Relaxed structures from a DFT study of the aqueous cleavage of the Si-H bond of SiH(CH3)2-H (a cluster model of hydrogen-rich SiC or SiCO) by water; 3 further explicit waters

They can include metastable forms and fragments. Learned potentials proposed many of the starting structures.

The reactants' complex (2 C, 16 H, 4 O and 1 Si atoms, singlet), relaxed in B3LYP-D4 in a continuum of water:
23
pbc="F F F"
C -1.945 -0.737 -2.136
Si -1.131 0.899 -1.734
C 0.705 0.714 -1.435
H -1.781 1.49 -0.526
O 2.41 -1.217 1.496
O -0.246 -1.923 1.41
O -0.938 0.636 2.146
O 1.708 1.394 2.012
H -1.493 -1.184 -3.037
H -3.025 -0.612 -2.318
H -1.817 -1.446 -1.302
H -1.368 1.866 -2.844
H 1.161 1.671 -1.134
H 0.892 -0.021 -0.636
H 1.211 0.362 -2.349
H 2.826 -1.673 2.244
H 1.486 -1.57 1.458
H -0.593 -1.024 1.636
H -0.546 -2.088 0.503
H -1.422 1.08 1.432
H -0.02 1.002 2.094
H 1.875 1.896 1.2
H 2.051 0.485 1.822

The products' complex (2 C, 16 H, 4 O and 1 Si atoms, singlet), relaxed in B3LYP-D4 in a continuum of water:
23
pbc="F F F"
C -1.173 2.523 -0.398
Si -1.033 0.848 -1.191
C -2.026 -0.452 -0.301
H -0.636 0.806 3.366
O 1.979 -2.474 0.915
O 1.832 0.245 1.289
O 1.238 -2.118 -1.701
O 0.592 0.449 -1.167
H -0.848 2.482 0.655
H -0.554 3.268 -0.924
H -2.22 2.871 -0.419
H -1.479 0.918 -2.614
H -1.724 -0.515 0.757
H -3.102 -0.212 -0.338
H -1.882 -1.444 -0.761
H 2.888 -2.772 1.071
H 1.976 -1.512 1.146
H 1.18 0.49 1.964
H -0.791 1.237 2.757
H 1.568 -2.345 -0.795
H 2.002 -2.232 -2.287
H 1.379 0.414 0.427
H 0.835 -0.473 -1.449

A reactant or product on its own (2 C, 8 H, 1 O and 1 Si atoms, singlet), relaxed in B3LYP-D4 in a continuum of water:
12
pbc="F F F"
C -0.109 1.174 1.073
Si 0.432 0.051 -0.31
C -0.327 -1.641 -0.207
O -0.042 0.668 -1.796
H 0.327 2.18 0.961
H -1.207 1.273 1.093
H 0.217 0.769 2.046
H 1.921 -0.05 -0.298
H -0.036 -2.133 0.736
H 0.004 -2.279 -1.043
H -1.428 -1.577 -0.234
H 0.249 1.565 -2.021
